Calculated properties

a Co2Rh(100) slab (P4/nmm) (film thickness 5.2 Å) was studied in PBEsol, where its density of states within about 0.2 eV of the Fermi level equals 1.385 states/eV per atom, its spin polarisation near the Fermi level equals -35.86 % and its largest spin moment on one atom equals 1.964 μB.